First-principles data

Q: What does rev-vdW-DF2 give for ZrBr adsorbed on Al-terminated D023-ZrAl3(110)?
A: The d_min(Zr–Al), adsorbate Zr to surface Al is 2.77 angstrom and the intra-adsorbate Zr–Br bond length is 2.52 angstrom.